First-principles data

1. orthorhombic perovskite SrNbO3, (100) facet, film thickness 5.7 Å: r2SCAN+rVV10 work function 2.53 eV
2. CaIrP, (100) film, about 8 Å thick (on the ordered crystal's own axes), with Ba for the outermost Ca: r2SCAN magnetic moment 0.04 μB/atom
3. LaScO3 [P21/m]: PBEsol (remark: without LO-TO splitting) highest zone-center phonon 601 cm-1
4. ScTaPd6 [P4/mmm]: r2SCAN lattice constant a 3.951 Å, lattice constant c 7.932 Å, density 11.59 g/cm³, mean distance to the nearest neighbour 2.765 Å, mean distance from Ta to its 12 nearest neighbours 2.768 Å
5. SrRh2B2 [Fddd], Ta substituting for Sr, 1 in 8: PBEsol density of states within about 0.4 eV of the Fermi level 0.359 states/eV per atom
6. ScCu4P2, (11-20) film, approximately 8 Å thick, indexed in the ordered unit cell, with Co on the outermost Cu sites: HSE06 magnetic moment 0.50 μB/atom
7. In5AlAs4Sb2 [P1], neutral As vacancy (site 4 of 4), 24-atom cell, from the pure elements: MS0 (remark: doubtful: it includes the strain energy of another functional's geometry) formation energy 2.83 eV
8. ordered In0.75Ga0.125Al0.125N [Pm], neutral native nitrogen interstitial, 32-atom supercell, elemental reference states: r2SCAN formation energy 2.55 eV
9. NbV4W5 [P4/mmm], (110) facet, film thickness 6.5 Å: vdW-DF2 work function 4.97 eV
10. Fe5CoSi2 [P-4m2]: r2SCAN density of states within about 0.4 eV of the Fermi level 0.593 states/eV per atom, spin polarisation near the Fermi level -28.48 %, largest spin moment on one atom 2.742 μB
11. L21 TiCu2In, neutral missing indium atom, 32-atom supercell, elemental reference states: PBEsol formation energy 2.01 eV
12. Li2CdGeS4 [Pmn21], (010) facet, film thickness 13.6 Å: PBEsol ionization potential 6.04 eV
13. BeCu2I4 [I-42m], (101) facet, film thickness 21.0 Å: SG4 electron affinity 2.85 eV
14. orthorhombic LaInO3 [Pnma], substitutional sodium impurity at the indium site, sublattice concentration 1/8: r2SCAN+rVV10 net spin moment of the cell 1.997 μB, largest spin moment on one atom 0.196 μB
15. YSiO [R-3m], neutral Si vacancy, 24-atom cell: r2SCAN mean outward shift of the defect site's first shell of neighbours -0.145 Å, largest shift of a host atom 0.146 Å
16. YScCu2Ga2 [P-3m1]: HSE06 (remark: doubtful: it includes the strain energy of another functional's geometry) formation energy -0.58 eV/atom
17. CoSb2F12 [P-1], sheet, 1L nanosheet: r2SCAN+rVV10 largest spin moment on one atom 2.710 μB
18. La2RuIr3 [P63/mmc]: PBEsol (remark: without LO-TO splitting) highest zone-center phonon 234 cm-1
19. FePdNi3 [P-1]: r2SCAN-L magnetic moment 1.04 μB/atom
20. Ta2TiC2Si [I4mm], neutral missing tantalum atom (5-fold site), supercell of 30 atoms: r2SCAN mean outward shift of the defect site's first shell of neighbours 0.064 Å, largest shift of a host atom 0.701 Å
21. CaFeO2Cl [C2/m], (100) surface, 4.7 Å film: HSE03 (remark: not the ground state; doubtful: the run may have ended in a false, metastable or unconverged electronic or spin state) magnetic moment 0.76 μB/atom
22. InBiTe2 [R-3m]: vdW-DF-cx (remark: doubtful: it includes the strain energy of another functional's geometry) formation energy -0.24 eV/atom
23. La2Rh [R-3m]: r2SCAN+SOC density of states within about 0.2 eV of the Fermi level 1.046 states/eV per atom, mean Fermi velocity 3.556 10⁵ m/s
24. PtPd6Ag [P4/mmm], substitutional nickel impurity at the platinum site, sublattice concentration 1/4: r2SCAN density of states within about 0.4 eV of the Fermi level 1.141 states/eV per atom, spin polarisation near the Fermi level -32.42 %, largest spin moment on one atom 1.219 μB